Simulation summary

With HSE06, we obtain for YAgTeSe [Cmm2] (remark: doubtful: it includes the strain energy of another functional's geometry) a mixing energy relative to YAgSe2 and YAgTe2 in the P-421m structure of 12.90 meV per atom.